Crystal, Case, Method, Remark, O K-edge NEXAFS onset shift referenced to the same atom without the defect [eV], Defect-induced shift of the same atom's O K-edge absorption centroid [eV]
amorphous InGaZnO4 (a-InGaZnO4), "O atom (neighbours Ga at 1.91 Å (which has 4 O), Zn at 1.93 Å (4 O), Zn at 2.13 Å (4 O), In at 2.18 Å (3 O); 2.52 Å from the defect) at an O vacancy (charge 0; the missing O was bonded to 3 In and 1 Zn; nearest metals In at 1.3 Å, In at 2.1 Å, Zn at 2.2 Å, In at 2.9 Å and Ga at 3.0 Å)", r²SCAN with a full core hole, such values missed their lab check; a learned potential made the glass, 0.01, -0.16
amorphous In-Ga-Zn oxide (In:Ga:Zn = 1:1:2), "O atom (of a hydroxyl; neighbours Ga at 1.97 Å (which has 5 O), Zn at 2.10 Å (4 O), Zn at 2.21 Å (4 O); H at 0.971 Å; 0.97 Å from the defect) at interstitial H (charge +1; as a hydroxyl; nearest metals Ga at 2.3 Å, Zn at 2.4 Å, Zn at 2.5 Å, Zn at 2.6 Å and In at 3.1 Å)", r²SCAN with half a core hole, such values missed their lab check; a learned potential made the glass, 1.94, 0.86
amorphous In-Ga-Zn oxide (In:Ga:Zn = 1:3:2), "O atom (neighbours Ga at 1.85 Å (which has 4 O), Ga at 1.88 Å (4 O), In at 2.12 Å (5 O); 2.57 Å from the defect) at an O vacancy (charge 0; the missing O was bonded to 1 In, 1 Ga and 1 Zn; nearest metals Zn at 1.5 Å, Ga at 1.6 Å, In at 2.5 Å, Ga at 3.1 Å and Ga at 3.1 Å)", r²SCAN with half a core hole, such values missed their lab check; a learned potential made the glass, -0.57, -0.19
amorphous indium gallium zinc oxide with an atomic ratio of In:Ga:Zn = 1:1:4, "O atom (neighbours Zn at 1.93 Å (which has 2 O), Zn at 2.05 Å (4 O), In at 2.14 Å (5 O), In at 2.15 Å (5 O); 3.14 Å from the defect) at an O vacancy (charge 0; the missing O was bonded to 1 In and 3 Zn; nearest metals Zn at 1.5 Å, Zn at 1.7 Å, Zn at 1.8 Å, In at 2.3 Å and Zn at 3.3 Å)", LAK with a full core hole on r²SCAN geometries, such values missed their lab check; a learned potential made the glass, 0.16, 0.13
amorphous indium gallium zinc oxide with an atomic ratio of In:Ga:Zn = 10:1:1, "O atom (of a hydroxyl; neighbours In at 2.12 Å (which has 6 O), In at 2.27 Å (5 O), In at 2.31 Å (6 O); H at 1.002 Å; 1.0 Å from the defect) at interstitial H (charge +1; as a hydroxyl; nearest metals In at 2.7 Å, In at 2.7 Å, In at 2.8 Å, In at 2.8 Å and In at 2.9 Å)", r²SCAN with half a core hole, such values missed their lab check; a learned potential made the glass, 2.19, 1.69
amorphous indium gallium zinc oxide with an atomic ratio of In:Ga:Zn = 3:1:1, "O atom (of a hydroxyl; neighbours In at 2.20 Å (which has 5 O), In at 2.21 Å (6 O), In at 2.38 Å (6 O); H at 1.009 Å; 1.01 Å from the defect) at interstitial H (charge +1; as a hydroxyl; nearest metals In at 2.6 Å, In at 2.6 Å, In at 2.8 Å, In at 2.9 Å and In at 3.1 Å)", r²SCAN with a full core hole, such values missed their lab check; a learned potential made the glass, 1.95, 1.26
amorphous InZnO_x (In/Zn = 1/3), "O atom (of a hydroxyl; neighbours Zn at 2.03 Å (which has 4 O), Zn at 2.04 Å (4 O), Zn at 2.09 Å (4 O); H at 1.003 Å; 1.0 Å from the defect) at interstitial H (charge +1; as a hydroxyl; nearest metals Zn at 2.3 Å, Zn at 2.4 Å, Zn at 2.4 Å, Zn at 2.6 Å and Zn at 2.6 Å)", r²SCAN with half a core hole, such values missed their lab check; a learned potential made the glass, 1.94, 1.65
amorphous InGaO_x (In/Ga = 1/1), "O atom (neighbours Ga at 1.93 Å (which has 4 O), In at 2.08 Å (5 O), In at 2.22 Å (6 O), In at 2.32 Å (6 O); 2.05 Å from the defect) at an O vacancy (charge +2; the missing O was bonded to 4 In; nearest metals In at 2.1 Å, In at 2.2 Å, In at 2.5 Å, In at 2.7 Å and Ga at 3.7 Å)", r²SCAN with half a core hole, such values missed their lab check; a learned potential made the glass, 0.08, -0.22
amorphous indium gallium zinc oxide with an atomic ratio of In:Ga:Zn = 5:1:3, "O atom (of a hydroxyl; neighbours Zn at 2.01 Å (which has 4 O), In at 2.17 Å (5 O), In at 2.30 Å (6 O); H at 1.002 Å; 1.0 Å from the defect) at interstitial H (charge +1; as a hydroxyl; nearest metals Zn at 2.2 Å, Ga at 2.5 Å, In at 2.7 Å, In at 2.7 Å and In at 2.7 Å)", r²SCAN with half a core hole, such values missed their lab check; a learned potential made the glass; the structure isn't a minimum in HSE06, 2.26, 1.33